Calculated properties

Crystal; Theory; Dimerisation energy (per dimer, negative if bound) [eV]
gaseous GaBr3; r2SCAN+rVV10; -0.98